With r2SCAN+U, we obtain for CrV2O7 [C2] a net magnetization of 0.18 T and an E(lowest non-FM order) − E(FM) of 6.1 meV per magnetic atom.